At the r²SCAN level, Sc2Hf5O13 in No. 1 shows a density of 8.76 g/cm³ and a cohesive energy of 7.63 eV/atom.
According to r²SCAN, FeMo3S4 in No. 2 has a formation energy of -0.71 eV/atom.